Calculated properties

A neutral W vacancy (site 2 of 2) in MoWN₂ (P3m1, No. 156) (32-atom cell, from the pure elements) was studied in DFT (PBEsol), where its defect formation energy equals -0.81 eV.
A neutral In-on-Ga antisite (site 3 of 3) in AlGa₃In₄N₈ (P3m1, No. 156) (48-atom cell, from the pure elements) was studied in DFT (PBEsol), where its defect formation energy equals 0.93 eV.
A neutral Nb vacancy in NbZrCN (R3m, No. 160) (28-atom cell, from the pure elements) was studied in PET-OMat-S (machine-learned potential), where its defect formation energy equals 3.34 eV.
Within DFT (PBE), a neutral Sn-on-Si antisite in SnSiO₄ (Cmmm, No. 65) (under +1.5% of biaxial strain in the (010) plane ({110} on the underlying tetragonal axes), 24-atom cell, from the pure elements) (remark: doubtful: it includes the strain energy of another functional's geometry) is found to have a defect formation energy of 2.69 eV.
Within TPSS, a neutral Ru vacancy in B2 RuAl (Pm-3m) (32-atom cell, Al-rich) (remark: doubtful: it includes the strain energy of another functional's geometry) is found to have a defect formation energy of 0.57 eV.
Within r2SCAN+SOC, a neutral Si vacancy (next to 4 C) in Si4C3Ge (P-4m2) (32-atom cell, from the pure elements) (remark: doubtful: it includes the strain energy of another functional's geometry) is found to have a defect formation energy of 3.94 eV.
A neutral Sc vacancy (site 3 of 3) in InSc₅N₆ (P3̄m1, No. 164) (48-atom cell, from the pure elements) was studied in DFT-LDA (remark: doubtful: it includes the strain energy of another functional's geometry), where its defect formation energy equals 10.20 eV.
Within DFT (PBE), neutral Cu in an interstitial position in wurtzite GaN (P6₃mc, No. 186) (36-atom cell, Ga-rich) (remark: doubtful: it includes the strain energy of another functional's geometry) is found to have a defect formation energy of 6.35 eV.
Within MACE-MPA-0 (machine-learned potential), neutral H in an interstitial position in Mo₂WNbS₈ (Pmm2, No. 25) (24-atom cell, from the pure elements) (remark: doubtful: it includes the strain energy of another functional's geometry) is found to have a defect formation energy of 0.21 eV.
A neutral Se-on-S antisite in ZnHgSSe (R3m, No. 160) (28-atom cell, from the pure elements) was studied in SevenNet-0 (machine-learned potential), where its defect formation energy equals 0.01 eV.
Within DFT (PBEsol), a neutral native Sn interstitial in SnAu₂Sc₂Ge (P4̄m2, No. 115) (24-atom cell, from the pure elements) is found to have a defect formation energy of 1.92 eV.
A neutral Si vacancy (site 2 of 9) in GeSi₃ (P3m1, No. 156) (48-atom cell, Si-rich) was studied in DFT (PBE) (remark: doubtful: it includes the strain energy of another functional's geometry), where its defect formation energy equals 2.09 eV.
A neutral As vacancy (next to 1 Al and 3 Ga) in AlGa₅P₂As₄ (R3, No. 146) (24-atom cell, from the pure elements) was studied in PET-OMat-S (machine-learned potential), where its defect formation energy equals 2.97 eV.
Within r2SCAN meta-GGA, a neutral O vacancy (site 2 of 6) in GaAl₃O₆ (Cm, No. 8) (30-atom cell, from the pure elements) is found to have a defect formation energy of 6.42 eV.
Within DFT (PBEsol), a neutral Co-on-Al antisite (10-fold site) in CaCoAuAl9 (P-6m2) (24-atom cell, from the pure elements) is found to have a defect formation energy of -0.56 eV.
A neutral Sn-on-Zr antisite in SnZrBa₂O₆ (Fm3̄m, No. 225) (40-atom cell, from the pure elements) was studied in DFT (PBEsol), where its defect formation energy equals 5.60 eV.
Within DFT (PBE), a neutral Ta vacancy in Nb₂TaN₃ (R32, No. 155) (under -1% of biaxial strain in the (0001) plane, 24-atom cell, from the pure elements) (remark: doubtful: it includes the strain energy of another functional's geometry) is found to have a defect formation energy of 3.10 eV.
Within DFT (PBEsol), a neutral N-on-Al antisite (next to 4 P) in Al₂Ga₃NP₄ (Cm, No. 8) (30-atom cell, from the pure elements) is found to have a defect formation energy of 3.67 eV.
A neutral Se vacancy (next to 3 Sn) in PtSnS₂Se₂ (P3m1, No. 156) (24-atom cell, from the pure elements) was studied in PBE+D3(BJ), where its defect formation energy equals 1.26 eV.
A neutral Ga vacancy in In₃GaSb₄ (Amm2, No. 38) (32-atom cell, from the pure elements) was studied in r2SCAN meta-GGA (remark: doubtful: it includes the strain energy of another functional's geometry), where its defect formation energy equals 2.39 eV.
A neutral Ge vacancy (site 1 of 2) in HfGe₂SiO₈ (P2, No. 3) (24-atom cell, from the pure elements) was studied in DFT-LDA (remark: doubtful: it includes the strain energy of another functional's geometry), where its defect formation energy equals 11.22 eV.
Within DFT (PBEsol), a neutral native N interstitial in delta′-NbN (36-atom cell, N-rich) is found to have a defect formation energy of 4.04 eV.
Within DFT (PBE), neutral H in an interstitial position in Al₅GaAs₆ (Cm, No. 8) (36-atom cell, from the pure elements) is found to have a defect formation energy of 1.69 eV.
A neutral Ta vacancy (site 2 of 2) in Ta₂LiKO₆ (C2, No. 5) (30-atom cell, from the pure elements) was studied in DFT (PBEsol), where its defect formation energy equals 16.35 eV.
Within revPBE, a neutral Al-on-Ga antisite in AlGaO₃ (R3c, No. 161) (40-atom cell, from the pure elements) (remark: doubtful: it includes the strain energy of another functional's geometry) is found to have a defect formation energy of -3.01 eV.
Within PET-MAD-S 1.6 (machine-learned potential), a neutral Al vacancy (site 3 of 3) in GaAl5 (C2/m) (36-atom cell, Ga-rich) is found to have a defect formation energy of 0.49 eV.
Within r2SCAN meta-GGA, a neutral Li vacancy (13-fold site) in Li15Si4 (I-43d) (38-atom cell, Li-rich) (remark: doubtful: it includes the strain energy of another functional's geometry) is found to have a defect formation energy of 1.35 eV.
Within DFT (PBEsol), a neutral Al vacancy (site 2 of 3) in Al₂Mg (Cmmm, No. 65) (36-atom cell, Mg-rich) (remark: doubtful: it includes the strain energy of another functional's geometry) is found to have a defect formation energy of 0.77 eV.
A neutral Fe vacancy in PbO-type FeTe (32-atom cell, Te-rich) was studied in MACE-MPA-0 (machine-learned potential) (remark: doubtful: it includes the strain energy of another functional's geometry), where its defect formation energy equals 0.27 eV.
Within DFT-LDA, a neutral In-on-Cu antisite in delafossite InCuO₂ (28-atom cell, from the pure elements) (remark: doubtful: it includes the strain energy of another functional's geometry) is found to have a defect formation energy of -0.38 eV.
Within DFT (PBEsol), a neutral Se vacancy in HgMg₃S₃Se (Pm, No. 6) (32-atom cell, from the pure elements) is found to have a defect formation energy of 1.49 eV.
Within PBE+D3, a neutral C vacancy (site 3 of 4) in SnSi₅C₆ (R3, No. 146) (24-atom cell, from the pure elements) (remark: doubtful: it includes the strain energy of another functional's geometry) is found to have a defect formation energy of 4.87 eV.